First-principles data

formula & space group & case & functional & energy of substitution [eV] \\
\hline
monoclinic SnV2TaS8 & P2/m, No. 10 & Ga dopant on a vanadium site (Ga_V) (site 2 of 2), 1 out of 4 & rVV10 & 1.34 \\